Calculated properties

According to PBEsol on HSE06 geometries, a substitutional C impurity at the Si site (CSi) in α-quartz SiO<sub>2</sub> (No. 154) (defect charge -1, electron spin 1/2, point symmetry ~C1) (remark: this charge is never the stable one) has a total spin population on the C atoms of 0.62 electrons, a total spin population on the O atoms of 0.34 electrons and a total spin population on the Si atoms of 0.04 electrons.
According to r²SCAN on HSE06 geometries, a substitutional Mg impurity at the Si site (MgSi) in 4H-SiC (4H polytype, charge state 0, S = 1, at the quasi-cubic Si site, approximately Cs symmetry) has a total spin population on the C atoms of 1.86 electrons, a total spin population on the Mg atoms of 0.09 electrons and a total spin population on the Si atoms of 0.04 electrons.